DFT results

[PBEsol] Cu₂MnLa (P4/mmm, #123) (remark: not the ground state): electronic DOS in a window of about ±0.2 eV centered on the Fermi energy = 0.706 states/eV per atom, mean magnitude of the group velocity on the Fermi surface = 4.171 10⁵ m/s, spin polarization P close to the Fermi level = -21.26 %, maximum site-projected spin moment = 3.590 μ_B
[BLYP] Ni₂Ge (P6₃/mmc, #194): electronic DOS in a window of about ±0.2 eV centered on the Fermi energy = 0.675 states/eV per atom
[WC+SOC] AlSn (P3m1): electronic DOS in a window of about ±0.2 eV centered on the Fermi energy = 0.506 states/eV per atom
[WC] AlZn (Fd3̄m, #227) (remark: doubtful): electronic DOS in a window of about ±0.2 eV centered on the Fermi energy = 0.347 states/eV per atom
[r2SCAN] hexagonal Ag₂O (P3̄m1, #164), under biaxial strain of +4.5% in the (0001) plane: electronic DOS in a window of about ±0.2 eV centered on the Fermi energy = 0.520 states/eV per atom, mean magnitude of the group velocity on the Fermi surface = 3.967 10⁵ m/s, strain energy = 8.681 meV per atom, average in-plane normal stress (+ tensile, − compressive) = 2.216 GPa
[PBEsol] MoVS₅ (I4mm, #107): electronic DOS in a window of about ±0.2 eV centered on the Fermi energy = 0.634 states/eV per atom
[AM05] LiCaSn (P-6m2): electronic DOS in a window of about ±0.2 eV centered on the Fermi energy = 0.406 states/eV per atom
[PBE] RuTiCa₂O₆ (Pmm2, #25): electronic DOS in a window of about ±0.2 eV centered on the Fermi energy = 0.327 states/eV per atom
[PW91] Rh₃Zr (Pm3̄m, #221), keeping the VRh₃ lattice: electronic DOS in a window of about ±0.2 eV centered on the Fermi energy = 0.760 states/eV per atom, mean magnitude of the group velocity on the Fermi surface = 4.971 10⁵ m/s
[PBEsol] Sn3Ge5 (Cm), +4.5% shear strain between [010] and [100]: electronic DOS in a window of about ±0.2 eV centered on the Fermi energy = 0.159 states/eV per atom
[PBEsol] ordered NbAs₀.₅P₀.₅ (Imm2, #44), under biaxial strain of -1.5% in the (001) plane: electronic DOS in a window of about ±0.2 eV centered on the Fermi energy = 0.177 states/eV per atom, strain energy = 8.212 meV per atom, average in-plane normal stress (+ tensile, − compressive) = -5.238 GPa
[PBE] ordered Zr₁.₅Ti₁.₅InC (P4̄m2, #115): electronic DOS in a window of about ±0.2 eV centered on the Fermi energy = 0.659 states/eV per atom
[SCAN] PtNiGe2 (P21/m), +0.5% biaxial strain in the (001) plane: electronic DOS in a window of about ±0.2 eV centered on the Fermi energy = 0.336 states/eV per atom
[PBEsol] NiCo₂Si₆ (P3̄m1, #164), under biaxial strain of -1% in the (0001) plane: electronic DOS in a window of about ±0.2 eV centered on the Fermi energy = 0.233 states/eV per atom, average in-plane normal stress (+ tensile, − compressive) = -3.585 GPa
[PBEsol] GeBiSbTe₄ (R3m, #160), under biaxial strain of -2% in the (0001) plane (remark: doubtful): electronic DOS in a window of about ±0.2 eV centered on the Fermi energy = 0.279 states/eV per atom
[PBEsol] AuFeV₂ (P4/mmm, #123): electronic DOS in a window of about ±0.2 eV centered on the Fermi energy = 1.397 states/eV per atom, mean magnitude of the group velocity on the Fermi surface = 2.447 10⁵ m/s, spin polarization P close to the Fermi level = 14.13 %, maximum site-projected spin moment = 1.137 μ_B
[WC] ordered PtGe₀.₅Si₀.₅ (Pmc2₁, #26), under uniaxial strain of +0.8% in the [100] direction: electronic DOS in a window of about ±0.2 eV centered on the Fermi energy = 0.234 states/eV per atom
[LDA] CoFeC₂O₆ (R3̄, #148): electronic DOS in a window of about ±0.2 eV centered on the Fermi energy = 0.866 states/eV per atom, spin polarization P close to the Fermi level = -98.73 %, maximum site-projected spin moment = 3.630 μ_B
[PW91] HfTa2TiSi4 (Pmmm), at 20 GPa: electronic DOS in a window of about ±0.2 eV centered on the Fermi energy = 0.454 states/eV per atom
[LDA] PtPbS₄ (P3̄m1, #164): electronic DOS in a window of about ±0.2 eV centered on the Fermi energy = 0.208 states/eV per atom
[PBE] RuSi (Fm3̄m, #225) (remark: doubtful): electronic DOS in a window of about ±0.2 eV centered on the Fermi energy = 0.332 states/eV per atom
[MS2] BiAg₂PO₆ (R3, #146) (remark: doubtful: the average over energy may be far from the value at the Fermi level itself, and can even change the other way): electronic DOS in a window of about ±0.2 eV centered on the Fermi energy = 0.156 states/eV per atom
[PBE] SnGe (C2/m), +4.5% biaxial strain in the (010) plane: electronic DOS in a window of about ±0.2 eV centered on the Fermi energy = 0.483 states/eV per atom, strain energy = 16.06 meV per atom, average in-plane normal stress (+ tensile, − compressive) = -0.034 GPa
[WC] ordered NbSe₀.₅Te₁.₅, atomically thin sheet, ε_xx = +1.6%, other strain components zero, x ∥ shortest lattice vector: electronic DOS in a window of about ±0.2 eV centered on the Fermi energy = 0.876 states/eV per atom
[PBE] NbTe₂, atomically thin sheet, +1.2% in-plane biaxial strain: electronic DOS in a window of about ±0.2 eV centered on the Fermi energy = 1.024 states/eV per atom, strain energy = 2.843 meV per atom, mean normal membrane stress (tension positive) = 0.977 N/m
[AM05] ordered Ge₀.₈₇₅Si₀.₁₂₅ (R3, #146): electronic DOS in a window of about ±0.2 eV centered on the Fermi energy = 0.149 states/eV per atom
[LDA] MoWTaP₃ (Amm2, #38): electronic DOS in a window of about ±0.2 eV centered on the Fermi energy = 0.438 states/eV per atom
[PBEsol] NiFe (R-3m): electronic DOS in a window of about ±0.2 eV centered on the Fermi energy = 0.911 states/eV per atom, mean magnitude of the group velocity on the Fermi surface = 3.434 10⁵ m/s, spin polarization P close to the Fermi level = -45.78 %, maximum site-projected spin moment = 2.379 μ_B, energy relative to the P6̄m2 phase = -2.37 meV per atom [lab value: Fe0.5Ni0.5 (alloy, Fm-3m): ordered moment 2.6 μB (for Fe, neutron diffraction and magnetometry)]
[AM05] Li3Sb (P4/mmm): electronic DOS in a window of about ±0.2 eV centered on the Fermi energy = 0.461 states/eV per atom, mean magnitude of the group velocity on the Fermi surface = 5.608 10⁵ m/s
[PBE] Ni₃PtSi₄ (R3, #146), under biaxial strain of -4.5% in the (0001) plane, other dimensions fixed: electronic DOS in a window of about ±0.2 eV centered on the Fermi energy = 0.363 states/eV per atom, strain energy = 67.11 meV per atom, average in-plane normal stress (+ tensile, − compressive) = -21.45 GPa
[LDA (VWN)] Li₂RhMn (Fm3̄m, #225), at 3 gigapascals: electronic DOS in a window of about ±0.2 eV centered on the Fermi energy = 0.367 states/eV per atom, mean magnitude of the group velocity on the Fermi surface = 4.907 10⁵ m/s, spin polarization P close to the Fermi level = -16.43 %, maximum site-projected spin moment = 3.885 μ_B
[rVV10] NbCrS₄ (P6̄m2, #187), at 2 gigapascals (remark: doubtful): electronic DOS in a window of about ±0.2 eV centered on the Fermi energy = 0.494 states/eV per atom